{"compound": "Al(N(CH3)2)2(iPr-amd) adsorbed on Al-terminated θ-CuAl2(001)", "system": "iPr-amd: N,N'-diisopropylacetamidinate", "method": "rev-vdW-DF2", "shortest bond from adsorbate Al to surface Al [Å]": 2.96, "smallest bond length between N of the adsorbate and Al of the surface [Å]": 2.03, "r(Al–C) within the adsorbate [Å]": 2.42, "longest C-C bond length in the adsorbate [Å]": 1.54, "maximum Al-N bond length within the adsorbate [Å]": 2.06, "maximum C-N bond length within the adsorbate [Å]": 1.49}
{"compound": "AlH(CH3) adsorbed on the Al/Sc termination of Al3Sc(111)", "method": "rev-vdW-DF2", "remark": "some starts fell apart, so it may be short-lived", "shortest bond from adsorbate Al to surface Al [Å]": 2.70, "smallest bond length between Al of the adsorbate and Sc of the surface [Å]": 2.72, "smallest bond length between H of the adsorbate and Sc of the surface [Å]": 2.03, "r(Al–C) within the adsorbate [Å]": 1.96, "r(C–H) within the adsorbate [Å]": 1.10, "r(Al–H) within the adsorbate [Å]": 1.68}